compound & functional & remark & result \\
\hline
isolated Mg adatom on Ag(100) & transition-state theory on r2SCAN+rVV10 & this method missed its lab check on barriers & surface-diffusion hop rate per path, lowest-barrier direction, 25 °C 4.4e+06 s⁻¹; surface-diffusion hop rate per path, lowest-barrier direction, 100 °C 7.3e+07 s⁻¹; surface-diffusion hop rate per path, lowest-barrier direction, 250 °C 1.8e+09 s⁻¹; surface-diffusion hop rate per path, lowest-barrier direction, 400 °C 1e+10 s⁻¹ \\
Nb/Si(100)-p(2×2) (single adatom, clean surface with buckled dimers) & transition-state theory on r2SCAN+rVV10 & this method missed its lab check on barriers; assumes that the spin changes freely along the path & surface-diffusion hop rate per path, lowest-barrier direction, 25 °C 8.8e-16 s⁻¹; surface-diffusion hop rate per path, lowest-barrier direction, 100 °C 3.7e-10 s⁻¹; surface-diffusion hop rate per path, lowest-barrier direction, 250 °C 0.00094 s⁻¹; surface-diffusion hop rate per path, lowest-barrier direction, 400 °C 3.4 s⁻¹ \\
individual Mn adatom on Cu(110) at +3% (tensile) in-plane biaxial strain & transition-state theory on PBEsol with r2SCAN+rVV10's prefactor & not checked against measurements; the adatom is metastable, as it's lower once it enters or rearranges the surface & surface-diffusion hop rate per path, lowest-barrier direction, 25 °C 8.9e+09 s⁻¹; surface-diffusion hop rate per path, lowest-barrier direction, 100 °C 2.6e+10 s⁻¹; surface-diffusion hop rate per path, lowest-barrier direction, 250 °C 8.7e+10 s⁻¹ \\
isolated Ti adatom on Au(111) & transition-state theory on RPBE with r2SCAN+rVV10's prefactor & the same calculation in r2SCAN+rVV10 missed its lab check on barriers; the adatom is metastable, as it's lower once it enters or rearranges the surface; only a scale, as the barrier is under 3 kT & surface-diffusion hop rate per path, lowest-barrier direction, 25 °C 9.7e+11 s⁻¹; surface-diffusion hop rate per path, lowest-barrier direction, 100 °C 1.2e+12 s⁻¹; surface-diffusion hop rate per path, lowest-barrier direction, 250 °C 1.5e+12 s⁻¹; surface-diffusion hop rate per path, lowest-barrier direction, 400 °C 1.8e+12 s⁻¹ \\
a single Pt adatom on Ir(111) under 1.5% of biaxial compression & transition-state theory on RPBE with r2SCAN+rVV10's prefactor & not checked against measurements & surface-diffusion hop rate per path, lowest-barrier direction, 25 °C 1e+08 s⁻¹; surface-diffusion hop rate per path, lowest-barrier direction, 100 °C 7.1e+08 s⁻¹; surface-diffusion hop rate per path, lowest-barrier direction, 250 °C 6.6e+09 s⁻¹; surface-diffusion hop rate per path, lowest-barrier direction, 400 °C 2.3e+10 s⁻¹ \\
isolated Cu atom adsorbed on 1L-WSe2 at +3% biaxial strain & transition-state theory on HSE06//r2SCAN+rVV10 with r2SCAN+rVV10's prefactor & the same calculation in r2SCAN+rVV10 missed its lab check on barriers & surface-diffusion hop rate per path, lowest-barrier direction, 25 °C 3.5e+09 s⁻¹; surface-diffusion hop rate per path, lowest-barrier direction, 100 °C 1.5e+10 s⁻¹; surface-diffusion hop rate per path, lowest-barrier direction, 250 °C 8e+10 s⁻¹; surface-diffusion hop rate per path, lowest-barrier direction, 400 °C 2e+11 s⁻¹ \\
isolated Ir adatom on Pd(111) & transition-state theory on PBEsol & the same calculation in r2SCAN+rVV10 missed its lab check on barriers & surface-diffusion hop rate per path, lowest-barrier direction, 25 °C 2.9e+10 s⁻¹; surface-diffusion hop rate per path, lowest-barrier direction, 100 °C 7e+10 s⁻¹ \\
a single Si adatom on Rh(100) & transition-state theory on RPBE with r2SCAN+rVV10's prefactor & the same calculation in r2SCAN+rVV10 missed its lab check on barriers & surface-diffusion hop rate per path, lowest-barrier direction, 25 °C 1.2e-08 s⁻¹; surface-diffusion hop rate per path, lowest-barrier direction, 100 °C 0.00018 s⁻¹; surface-diffusion hop rate per path, lowest-barrier direction, 250 °C 11 s⁻¹; surface-diffusion hop rate per path, lowest-barrier direction, 400 °C 4900 s⁻¹ \\
a single Na adatom on graphene & transition-state theory on r2SCAN+rVV10 & this method missed its lab check on barriers & surface-diffusion hop rate per path, lowest-barrier direction, 25 °C 1.2e+11 s⁻¹; surface-diffusion hop rate per path, lowest-barrier direction, 100 °C 2.7e+11 s⁻¹ \\